Calculated properties

1. BaCdF4 in P4/mmm: PBE+SOC (remark: doubtful) hole mass (harmonic mean over directions) 3.165 m_e
2. ordered In0.75Ga0.25Te0.5S0.5 in P3m1, +0.75% equibiaxial strain in (0001): r2SCAN meta-GGA hole mass (harmonic mean over directions) 0.307 m_e
3. Y6TaNbO14 in C2/m, -0.75% biaxial strain in the (010) plane: r2SCAN meta-GGA hole mass (harmonic mean over directions) 1.786 m_e
4. Cu4In3GaO8 in C2/m: DFT (PBEsol) (remark: doubtful) hole mass (harmonic mean over directions) 3.226 m_e
5. Ba2AsTaO6 in Fm-3m: DFT (PBE) hole mass (harmonic mean over directions) 0.338 m_e
6. NaBiHf2O6 in I-42m: DFT (PBEsol) (remark: doubtful) hole mass (harmonic mean over directions) 1.458 m_e
7. SrCaBr4 in P4/nmm: r²SCAN+D3(BJ) hole mass (harmonic mean over directions) 1.415 m_e
8. ordered Ti0.5Zr0.5O2 in R-3m: DFT (PBEsol) hole mass (harmonic mean over directions) 0.714 m_e
9. Ga2S2Te in I41md, +3.6% biaxial strain in the (001) plane: r²SCAN+D3(BJ) (remark: doubtful) hole mass (harmonic mean over directions) 2.066 m_e
10. ordered AlP0.5As0.25Sb0.25 in Pmm2, 1.5 GPa: PBE+D3 hole mass (harmonic mean over directions) 0.361 m_e
11. Na2LaYO4 in C2/m, uniaxial strain ε = -1% along [100]: DFT (PBE) hole mass (harmonic mean over directions) 1.508 m_e, energy relative to the unstrained cell 0.472 meV/atom, uniaxial stress, positive in tension -0.901 GPa
12. AlB3N3P in Pmm2: r²SCAN+D3(BJ) (remark: doubtful) hole mass (harmonic mean over directions) 0.884 m_e